Q: What does HSE06@PBE give for neutral antisite zinc on the cadmium sublattice (ZnCd) (site 1 of 2) in monoclinic MgCd2ZnO4 (space group Pm) (supercell size: 32 atoms)?
A: The calculated largest energy gap near the Fermi level is 2.048 eV and the calculated energy of the lowest unoccupied state relative to the highest occupied state is 2.048 eV.

Q: What does vdW-DF-cx give for a neutral copper interstitial (Cu_i) in hexagonal tin carbide (space group P63mc) (supercell size: 32 atoms)?
A: The calculated largest energy gap near the Fermi level is 0.794 eV and the calculated energy of the lowest unoccupied state relative to the highest occupied state is 0.000 eV.

Q: What does DFT (PBEsol) give for a neutral hydrogen interstitial (H_i) in trigonal Ga6P5As (space group P3m1) (supercell size: 48 atoms)?
A: The calculated largest energy gap near the Fermi level is 0.702 eV and the calculated energy of the lowest unoccupied state relative to the highest occupied state is 0.000 eV.

Task: estimate the HSE06@PBE result for neutral antisite silicon on the tin sublattice (SiSn) in tetragonal SnSi3 (space group P-4m2) (supercell size: 32 atoms).
Answer: calculated largest energy gap near the Fermi level 0.774 eV and calculated energy of the lowest unoccupied state relative to the highest occupied state 0.774 eV

Task: estimate the r2SCAN meta-GGA result for monoclinic zirconia (space group C2/m).
Answer: calculated largest energy gap near the Fermi level 5.034 eV and calculated energy of the lowest unoccupied state relative to the highest occupied state 5.034 eV
Experiment gives ZrO2 (phase not stated) a band gap of 5.6 eV (nominal reported gap).

Q: What does r2SCAN meta-GGA give for indium replacing aluminum (InAl) in orthorhombic GaAlPAs (space group Pmm2) (substituted fraction x = 1/8)?
A: The calculated largest energy gap near the Fermi level is 1.554 eV and the calculated energy of the lowest unoccupied state relative to the highest occupied state is 1.554 eV.

Task: estimate the DFT (PBEsol) result for Nb substituting for Sn in cubic BaSnO3 (space group Pm-3m) (1 in 7).
Answer: calculated largest energy gap near the Fermi level 1.320 eV and calculated energy of the lowest unoccupied state relative to the highest occupied state 0.000 eV
In experiments on undoped BaSnO3 (perovskite, Pm-3m), the band gap is 3.1 eV.

Task: estimate the HSE06@PBE result for argutite (germanium dioxide) (biaxially strained by -2% in the (001) plane).
Answer: calculated largest energy gap near the Fermi level 3.662 eV and calculated energy of the lowest unoccupied state relative to the highest occupied state 3.662 eV
Experimentally, unstrained GeO2 (rutile, P42/mnm) has a band gap of 4.68 eV.

Task: estimate the HSE06@PBE result for ZrSSe (space group C2/m).
Answer: calculated largest energy gap near the Fermi level 1.512 eV and calculated energy of the lowest unoccupied state relative to the highest occupied state 1.512 eV
Measurements on ZrSSe (P-3m1) find a band gap of 1.46 eV (single crystal, n-type, approximate).

Task: estimate the PBE+D3(BJ) result for S substituting for Br in Cd2Cl3Br (space group P3m1) (1 in 4).
Answer: calculated largest energy gap near the Fermi level 2.449 eV and calculated energy of the lowest unoccupied state relative to the highest occupied state 0.000 eV

Q: What does HSE06 hybrid DFT give for bismuth replacing zirconium (BiZr) in monoclinic HfZrS4 (space group C2/m) (25% Bi substitution) (remark: doubtful: the moment doesn't fit the electron count, so bands are partly filled on this k-mesh)?
A: The calculated largest energy gap near the Fermi level is 1.141 eV, the calculated energy of the lowest unoccupied state relative to the highest occupied state is 0.000 eV, the net spin magnetisation per cell is 0.500 Bohr magnetons and the highest spin magnetic moment among all atomic sites is 0.058 Bohr magnetons.

Task: estimate the HSE06 hybrid DFT result for ScInN2 (space group P3m1).
Answer: calculated largest energy gap near the Fermi level 2.340 eV and calculated energy of the lowest unoccupied state relative to the highest occupied state 2.340 eV